First-principles data

When an O atom (neighbours In at 2.04 Å (which has 5 O), In at 2.08 Å (5 O), In at 2.11 Å (5 O)) in a-InGaZnO (In:Ga:Zn = 4:1:1) (pristine, quenched model 2, 1 eV broadening, energies calibrated against the measured ZnO peak) is calculated with r²SCAN with a full core hole (remark: such values missed their lab check; a learned potential made the glass), the leading-edge position of the O K-edge XAS at σ_abs = 0.25 Mb is 531.55 eV, the O K-edge absorption centroid position in the 528–548 eV window is 538.42 eV, the oxygen K-edge absorption peak energy (1st of 4 peaks) is 533.3 eV, the photon energy of O K-edge absorption peak 2 of 4 is 536.8 eV, the energy position of peak 3 of 4 in the O K-edge absorption spectrum is 541.2 eV and the photon energy of the 4th of 4 absorption maxima at the oxygen K edge is 544.5 eV.

When an O atom (neighbours Ga at 1.95 Å (which has 5 O), Zn at 2.00 Å (5 O), In at 2.15 Å (5 O), In at 2.37 Å (6 O)) in melt-quenched amorphous InGaZnO4 (quench rate 3 K/ps) (pristine, quenched model 1, 1 eV broadening, energies calibrated against the measured ZnO peak) is calculated with r²SCAN with a full core hole (remark: such values missed their lab check; a learned potential made the glass), the leading-edge position of the O K-edge XAS at σ_abs = 0.25 Mb is 531.90 eV, the O K-edge absorption centroid position in the 528–548 eV window is 538.59 eV, the oxygen K-edge absorption peak energy (1st of 2 peaks) is 534.4 eV and the photon energy of O K-edge absorption peak 2 of 2 is 539.1 eV.

We ran LAK with a full core hole on r²SCAN geometries on an O atom (neighbours In at 2.11 Å (which has 5 O), In at 2.19 Å (6 O), In at 2.24 Å (5 O), In at 2.33 Å (6 O)) in amorphous In-Ga-Zn oxide (In:Ga:Zn = 10:1:1) (defect-free, quenched sample 1, 1 eV broadening, energy scale calibrated to ZnO's measured peak) (remark: such values missed their lab check; a learned potential made the glass) and found that its leading-edge position of the O K-edge XAS at σ_abs = 0.25 Mb is 531.36 eV, its O K-edge absorption centroid position in the 528–548 eV window is 538.13 eV, its oxygen K-edge absorption peak energy (1st of 2 peaks) is 533.7 eV and its photon energy of O K-edge absorption peak 2 of 2 is 538.2 eV.

We ran r²SCAN with a full core hole on an O atom (neighbours Ga at 1.80 Å (which has 4 O), In at 2.14 Å (6 O), In at 2.22 Å (6 O)) in amorphous oxide of In and Ga in the atomic ratio 1:1 (pristine, quenched model 4, 1 eV broadening, energies calibrated against the measured ZnO peak) (remark: such values missed their lab check; a learned potential made the glass) and found that its leading-edge position of the O K-edge XAS at σ_abs = 0.25 Mb is 531.95 eV, its O K-edge absorption centroid position in the 528–548 eV window is 538.64 eV, its oxygen K-edge absorption peak energy (1st of 4 peaks) is 533.5 eV, its photon energy of O K-edge absorption peak 2 of 4 is 536.0 eV, its energy position of peak 3 of 4 in the O K-edge absorption spectrum is 539.8 eV and its photon energy of the 4th of 4 absorption maxima at the oxygen K edge is 546.5 eV.

We ran LAK with a full core hole on r²SCAN geometries on an O atom (neighbours Ga at 1.85 Å (which has 4 O), Ga at 1.99 Å (5 O), In at 2.24 Å (6 O), In at 2.47 Å (6 O); 2.54 Å from the defect) at an O vacancy (charge +2; the missing O was bonded to 1 In and 2 Ga; nearest metals Ga at 2.1 Å, In at 2.4 Å, Ga at 2.5 Å, Ga at 3.2 Å and Ga at 3.4 Å) in a-InGaZnO (In:Ga:Zn = 1:2:1) (1 eV smearing, energy calibration from the experimental ZnO peak position) (remark: such values missed their lab check; a learned potential made the glass) and found that its leading-edge position of the O K-edge XAS at σ_abs = 0.25 Mb is 532.18 eV, its O K-edge absorption centroid position in the 528–548 eV window is 538.49 eV, its oxygen K-edge absorption peak energy (1st of 2 peaks) is 533.5 eV and its photon energy of O K-edge absorption peak 2 of 2 is 539.1 eV.

When an O atom (neighbours Ga at 1.89 Å (which has 4 O), Zn at 1.98 Å (4 O), In at 2.03 Å (4 O)) in a-InGaZnO (In:Ga:Zn = 1:1:2) (pristine, quenched model 4, 1 eV broadening, energies calibrated against the measured ZnO peak) is calculated with r²SCAN with half a core hole (remark: such values missed their lab check; a learned potential made the glass), the leading-edge position of the O K-edge XAS at σ_abs = 0.25 Mb is 531.27 eV, the O K-edge absorption centroid position in the 528–548 eV window is 538.68 eV, the oxygen K-edge absorption peak energy (1st of 4 peaks) is 536.0 eV, the photon energy of O K-edge absorption peak 2 of 4 is 537.9 eV, the energy position of peak 3 of 4 in the O K-edge absorption spectrum is 542.1 eV and the photon energy of the 4th of 4 absorption maxima at the oxygen K edge is 546.4 eV.

When an O atom (neighbours Zn at 1.94 Å (which has 4 O), In at 2.14 Å (6 O), In at 2.22 Å (5 O), Ga at 2.24 Å (5 O)) in a-InGaZnO (In:Ga:Zn = 2:2:1) (pristine, quenched model 1, 1 eV broadening, energies calibrated against the measured ZnO peak) is calculated with r²SCAN with half a core hole (remark: such values missed their lab check; a learned potential made the glass), the leading-edge position of the O K-edge XAS at σ_abs = 0.25 Mb is 531.54 eV, the O K-edge absorption centroid position in the 528–548 eV window is 538.42 eV, the oxygen K-edge absorption peak energy (1st of 4 peaks) is 533.5 eV, the photon energy of O K-edge absorption peak 2 of 4 is 537.4 eV, the energy position of peak 3 of 4 in the O K-edge absorption spectrum is 539.5 eV and the photon energy of the 4th of 4 absorption maxima at the oxygen K edge is 544.0 eV.

We ran r²SCAN with a full core hole on an O atom (neighbours Ga at 1.86 Å (which has 4 O), Ga at 1.91 Å (4 O), Zn at 2.06 Å (4 O)) in amorphous In-Ga-Zn oxide (In:Ga:Zn = 1:1:4) (defect-free, quenched sample 3, 1 eV broadening, energy scale calibrated to ZnO's measured peak) (remark: such values missed their lab check; a learned potential made the glass) and found that its leading-edge position of the O K-edge XAS at σ_abs = 0.25 Mb is 532.76 eV, its O K-edge absorption centroid position in the 528–548 eV window is 538.27 eV, its oxygen K-edge absorption peak energy (1st of 2 peaks) is 534.7 eV and its photon energy of O K-edge absorption peak 2 of 2 is 537.4 eV.